DFT results

Compound; Space group; Case; Method; Remark; Result
ZnAgYLa; P4mm; -; PET-MAD-S 1.6 (machine-learned potential); -; "c44 24.78 GPa; Poisson's ratio (Voigt–Reuss–Hill average) 0.328; aggregate compressional wave velocity VP 3.509 km/s; transverse elastic wave velocity in the polycrystal 1.774 km/s; Debye temperature from elastic constants 202.4 K"
Ge4Bi2TaNbO12; P1; -; HSE06; doubtful: it includes the strain energy of another functional's geometry; energy relative to the composition-weighted average of Ge2BiNbO6 and Ge2BiTaO6 in their R3 forms -0.067 meV per atom
Y3Ag2Al7; R-3m; -; rev-vdW-DF2; -; average DOS within approximately ±0.4 eV of the Fermi level 0.370 states/eV per atom
1T-vanadium(IV) sulfide; -; aluminum substitutional on vanadium, Al doping level: 11.1%; BEEF-vdW; doubtful: it relaxed to a cell whose proportions differ from the given one's by over 8%; "average DOS within approximately ±0.4 eV of the Fermi level 0.541 states/eV per atom; spin polarization around the Fermi energy 31.89 %; net spin magnetization integrated over the cell 6.026 μB; maximum spin magnetic moment on a single atom 0.826 μB"
Au2Ti; I4/mmm; -; PBEsol+DMFT; -; "long-time d-shell moment in the paramagnet (maximum over sites) 0.423 μB; max. instantaneous d moment 1.687 μB"
KGeF2Cl; P21/m; -; HSE06; -; theoretical Eg^dir 4.751 eV
Ni4Co3V; I4/mmm; (100) slab, d_slab = 6.9 Å; PBEsol; doubtful; net magnetic moment μ 0.61 μ_B/atom
B27-titanium monoboride; -; (110) slab, d_slab = 5.4 Å; PBEsol; -; average DOS within approximately ±0.2 eV of the Fermi level 0.812 states/eV per atom
zirconium trisulphide; P21/m; iron substitutional on sulfur (site 1 of 3), Fe doping level: 2.78%; rVV10; -; "net spin magnetization integrated over the cell 2 μB; maximum spin magnetic moment on a single atom 2.135 μB"
Au4ZnGe; Fddd; -; HSE06; -; average DOS within approximately ±0.4 eV of the Fermi level 0.309 states/eV per atom
RhCoAs2S2; P21; -; HSE06; -; "mass density 6.890 g/cm³; mean nearest-neighbor separation 2.290 angstrom; a-axis lattice constant 5.656 angstrom; b lattice parameter 5.660 angstrom; unit cell dimension c 5.659 angstrom; cell angle beta (conventional cell) 90.17 °"
anti-K2NiF4-type Bi2Ca4O; -; -; r²SCAN; -; hole eff. mass (directional harmonic avg.) 0.230 m_e